formula  symmetry  theory  wavelength (dip in reflectance) [nm]  reflectance (dip in reflectance) [%]
Ca2PdH6  I4/mmm  r2SCAN  410  11